{"formula": "rhombohedral Ag2Br6Mo", "sg": "#148", "xc": "OFR2", "magnetization M [Bohr magnetons per atom]": 0.22}
{"formula": "Tm", "case": "(001) film, about 8 Å thick, with La for the outermost Tm", "xc": "PBEsol+SOC", "remark": "doubtful", "magnetization M [Bohr magnetons per atom]": 0.46}
{"formula": "tetragonal CoFeNi3(100) slab", "sg": "#107", "case": "slab thickness = 3.7 Å", "xc": "hybrid DFT (HSE06)", "remark": "doubtful: the cells may be in different spin or electronic states, so their differences needn't come from the stated change", "magnetization M [Bohr magnetons per atom]": 1.59}
{"formula": "tetragonal Co2Sb2Sr(101) slab", "sg": "#139", "case": "slab thickness = 4.0 Å", "xc": "DFT (PBEsol)", "remark": "doubtful", "magnetization M [Bohr magnetons per atom]": 0.30}